{"compound": "GaN", "system": "Pt_Ga center, q = -1, spin state 2S = 2", "method": "r2SCAN", "displacement of Pt from the lattice site [Å]": 0.32}